DFT results

Task: estimate the DFT-HSE06 result for the (B_Si–F_C) defect complex in 4H-silicon carbide (4H polytype, charge +1, spin 1/2, on the hexagonal site of Si and the quasi-cubic site of C, about C1 symmetry, nucleus: B with 3 C at 1.63 to 1.64 Å, part of the defect, 3.68 Å from the atom with the most spin) (remark: this charge is never the stable one; in a test radical the isotropic part was over 25% off the all-electron value).
Answer: smallest-magnitude principal value of the ¹¹B hyperfine tensor 2.30 MHz, intermediate-magnitude principal value of A(¹¹B) 2.62 MHz, ¹¹B hyperfine tensor eigenvalue of largest magnitude 11.4 MHz and core-polarization contribution to the ¹¹B isotropic hyperfine coupling constant -3.60 MHz

Task: estimate the DFT-HSE06 result for Cu on B's site in BN (space group F-43m) (charge +1, spin 3/2, about Td symmetry, nucleus: B with 4 N at 1.55 to 1.57 Å, 4.44 Å from the atom with the most spin, mean of 12 alike) (remark: in a test radical the isotropic part was over 25% off the all-electron value).
Answer: smallest-magnitude principal value of the ¹¹B hyperfine tensor -0.12 MHz, intermediate-magnitude principal value of A(¹¹B) -0.93 MHz, ¹¹B hyperfine tensor eigenvalue of largest magnitude -1.01 MHz and core-polarization contribution to the ¹¹B isotropic hyperfine coupling constant 0.08 MHz